DFT-r2SCAN gives GdMnNi2Cu2 (space group Imm2) a modulus of rigidity of 52 GPa and a Young's modulus E of 137 GPa.